DFT results

Formula & Case & Functional & Remark & Formation energy with EF at the electrode Fermi level, relative to Cl2 and O2 molecules [eV] \\
\hline
Cl on O's site in a stack of amorphous HfO2 between TiN(001) electrodes with 5.2 more O per nm² & 2.3 Å from the electrode's outer plane at interface 1, at a site bonded to 1 Hf + 1 Ti, 8.6×10¹³ per cm² & LAK & one site in one model; not checked against measurements & 1.38 \\